compound & system & theory & remark & BE(N 1s) relative to E$_{vac}$ of the surface prior to adsorption (single-line experimental calibration) [eV] & N 1s BE shift from the substrate signal [eV] & initial-state contribution to the N 1s core-level shift relative to the substrate peak [eV] & N 1s core-level shift from the substrate line (final-state part only) [eV] \\
\hline
β-Si3N4(0001) with 6.0 OH and 6.0 NH per nm² & N atom (in C8H25N4Zr; bonded to 2 C and Zr; accepting an H bond from O; one of 3 alike) of reacted Zr(NMe2)4 (turned into C8H25N4Zr (with H from the slab, on O)), coverage 0.67 per nm² & r2SCAN ΔSCF on r2SCAN+rVV10 geometries & its lab check passed, but had no case like this; the surface is metastable, as it has a lower form; other products may be lower & 403.36 & 0.53 & 0.23 & 0.30 \\